InGaZnO4 [P2/m], gallium-oxygen pair (Ga(Zn)–O(i)), row-ordered Ga/Zn, q = 0, S = 1/2, approximately C1 symmetry / r2SCAN on HSE06 geometries (remark: this charge is never the stable one) / N↑ − N↓ summed over all Ga atoms: -0.01 electrons / N↑ − N↓ summed over all In atoms: 0.00 electrons / N↑ − N↓ summed over all O atoms: 0.99 electrons / N↑ − N↓ summed over all Zn atoms: 0.02 electrons